Calculated properties

1. the gas-phase dissociation YEt2(OH) → YEt(OH) + C2H5: ωB97M-V//ωB97X-D3(BJ) (remark: not checked against measurements) energy required to break the bond at T = 0 K 2.76 eV
2. sphalerite-structure AlN:(Li,V) with 12.5 at.% Li and 12.5 at.% V relative to all cations, zero external stress, random alloy modelled by one Al<sub>36</sub>Li<sub>6</sub>V<sub>6</sub>N<sub>48</sub> SQS: r²SCAN+rVV10 effective coordination number (ECN) of Al 3.9, mean bond length around Al 1.884 Å, effective coordination number (ECN) of V 3.8, mean bond length around V 1.806 Å, effective coordination number (ECN) of Li 3.7, mean bond length around Li 2.022 Å
3. clean Cu<sub>2</sub>O(111), surface Cu atom (bonded to O; 1.2 Å below the adsorbate-free surface's top heavy atom) beside reacted AlMe2(OiPr) (split into C4H10AlO (on Cu and O) and CH3 (on O)), surface coverage 0.81 nm⁻²: r²SCAN ΔSCF on r²SCAN+rVV10 geometries (remark: its lab check passed, but had no case like this; another termination may be more stable; the surface is metastable, as it has a lower form; includes a rearrangement of the slab; other products may be lower; less sure for a transition metal in a compound) Cu 2p3/2 core-level shift with respect to the substrate line 0.07 eV, initial-state contribution to the substrate-referenced copper 2p3/2 binding-energy shift -0.29 eV, Cu 2p3/2 final-state shift vs. the substrate line 0.36 eV
4. glassy InGaZnO<sub>4</sub>, one Ar atom, static, min.-energy site, 1 cell, d(center–nearest atom) = 2.09 Å in pristine glass, min. contact d(Ar···Zn) = 2.49 Å: r²SCAN+rVV10 (remark: a learned potential made the glass; bonds of the glass change) highest harmonic normal-mode frequency of the gas species with the glass network fixed 220 1/cm, 2nd highest harmonic frequency from the guest-only partial Hessian 180 1/cm, 3rd highest harmonic normal-mode frequency of the gas species with the glass network fixed 120 1/cm
5. alpha-quartz germanium dioxide, nearest-neighbor Al<sub>Ge</sub>–F<sub>O</sub> pair, charge +1, spin 1/2, about C1 symmetry, nucleus: Al with 3 O at 1.68 to 1.82 Å and 1 F at 1.77 Å, part of the defect, 1.82 Å from the atom with the most spin: DD-PBE0 on HSE06 geometries (remark: HSE06, which gave the structure, may spread the hole too far; the isotropic part lacks core polarization) isotropic hyperfine parameter a for ²⁷Al -29.0 MHz, ²⁷Al anisotropic hyperfine constant b (A∥ = a + 2b) 1.31 MHz
6. reaction Ti(N(CH3)2)3(Cp)* → Ti(N(CH3)2)3* + (Cp)* on Si-terminated C54-TiSi2(111) precovered with 13.2 H per nm², surface cell area 1.82 nm²: optB88-vdW//rev-vdW-DF2 (remark: the same calculation in rev-vdW-DF2 missed its lab check on clean surfaces' barriers; the surface itself rearranges; counts from the reactant's rearranged layer; the top may be too high, as its layer is in a higher form than the reactant's; the search may have missed a lower arrangement of the layer; may include a further rebuilding of the surface; it binds differently on the clean surface) TS energy shift, covered minus clean surface, gas-referenced 1.01 eV
7. BaTiO<sub>3</sub>/BaZrO<sub>3</sub> superlattice (perovskite structure, (001) orientation), 3:1 layering, zero stress, Pmc21, pc axes labelled a ≤ b: PBEsol on r²SCAN+rVV10 geometries (remark: this method missed its lab check) aa component of the electronic dielectric tensor 5.31, clamped-ion permittivity along the b axis 5.31, electronic (ion-clamped) permittivity along c 5.71
8. the gas-phase ligand exchange ScCl3 + GeH4 → ScHCl2 + GeH3Cl: CCSD(T)//ωB97X-D3(BJ) (remark: not checked against measurements) Δ<sub>r</sub>H(298 K) 161.3 kJ/mol
9. NiGe (space group Pnma), MnP-type structure, axes b < a < c, in shear on (010) along [001], other stresses relaxed: DFT (r2SCAN) min. Ni-Ni distance at max. stress (neighbors defined at zero strain) 2.68 Å, longest Ni–Ni bond length at peak stress (bonds as defined in the unstrained crystal) 3.08 Å, d<sub>min</sub>(Ni–Ge) at peak stress (neighbor pairs of the unstrained lattice) 2.33 Å, largest separation of initially neighbouring nickel and germanium atoms at the highest stress reached 2.48 Å
10. cleavage of the Si-O bond of Si(SiH<sub>3</sub>)<sub>3</sub>-OH, a cluster model of silicon, by H₂O in aqueous solution, 3 further explicit waters, in pure water, a second alternative to the lowest path found, associative path: ωB97M-V/C-PCM//B3LYP-D4 (remark: this method missed its lab check) Gibbs free energy of activation ΔG‡ at 25 °C for the greatest climb from the reactants or any previously reached minimum 110.9 kJ/mol
11. a single Ru adatom on one layer of pseudomorphic Pd on Cu(100): RPBE (remark: not checked against measurements; the adatom is metastable, as it's lower once it enters or rearranges the surface; the adatom is partly embedded, or the surface buckles under it; probably depends on the cell's size; the added element's arrangement is assumed) activation energy for adatom exchange with a surface atom 0.403 eV
12. the reaction Si3H8* → SiH3SiH2* + SiH3* on Si-terminated TaSi2(10-12) precovered with 3.9 N(CH3)2 per nm², 1.53 nm² cell: rev-vdW-DF2 (remark: this method missed its lab check on clean surfaces' barriers; the surface itself rearranges; an adsorbed state may be short-lived; the layer rearranges into a higher form than its reference, and a lower one may exist; only an estimate, as no saddle converged) E<sub>TS</sub> − E(separately adsorbed products) 2.06 eV
13. 2-atom Sb cluster adsorbed on H-passivated Si(100)-2×1, one H bonded to every dimer atom, minimum-energy configuration found, non-reacted with the surface: r²SCAN+rVV10 (remark: this method missed its lab check; rests on an intact structure that is metastable against reacting with the surface) cluster binding energy per atom vs. separated adatoms on the surface (positive = bound) 1.32 eV, detachment energy of one atom to an isolated adatom 2.65 eV, E<sub>b</sub> = (E<sub>slab</sub> + n E<sub>atom</sub> − E<sub>cluster</sub>/slab)/n 1.55 eV
14. Si0.5Ge0.5(100)-(2×1), with one H on each dimer atom, etch step Cl2(g) → Cl (on the site's neighbour Ge) + Cl (on the site's own Si), with the surface's Si-Ge parted (the first reaction of Cl2 near the Si-Si back bond of (*Ge)(*GeH)(*Si)SiH), at a site with one Si that starts bonded to H at 1.49, Si at 2.36, Ge at 2.40 and Ge at 2.45 Å, 1.22 nm² cell: transition-state theory on rev-vdW-DF2//r²SCAN+rVV10 (remark: r2SCAN+rVV10 missed its lab check on barriers; another bond may react more easily; one random arrangement of the alloy) base-10 logarithm of the reaction rate in s⁻¹ per unoccupied site, starting from the gaseous reactant at 1 Torr and 25 °C 4.3, base-10 logarithm of the reaction rate in s⁻¹ per unoccupied site, starting from the gaseous reactant at 1 Torr and 250 °C 3.7, base-10 logarithm of the reaction rate in s⁻¹ per unoccupied site, starting from the gaseous reactant at 1 Torr and 600 °C 3.6, log10 of the rate constant in s⁻¹ for passage from the adsorbed state through the TS at 25 °C 9.4, log10 of the rate constant in s⁻¹ for passage from the adsorbed state through the TS at 250 °C 10.7, log10 of the rate constant in s⁻¹ for passage from the adsorbed state through the TS at 600 °C 11.4
15. β-Si3N4 (space group P63/m), Hg on Si's site, charge +1, spin 3/2, about C1 symmetry, nucleus: Si with 4 N at 1.71 to 1.74 Å, 1.74 Å from the atom with the most spin, the lower in isotropic coupling's size of 2 such: r²SCAN on HSE06 geometries (remark: the ground state is unsure) atomic spin population (Voronoi partitioning) 0.002 electrons
16. HCOOH* dissociating to HCO* + OH* on Rh(111) carrying 1.9 preadsorbed (EtCp) per square nanometre, surface cell area 1.57 nm²: optB88-vdW//rev-vdW-DF2 (remark: the same calculation in rev-vdW-DF2 missed its lab check on clean surfaces' barriers) forward activation barrier from the adsorbed reactant 0.36 eV, E<sub>TS</sub> − E(separately adsorbed products) 0.55 eV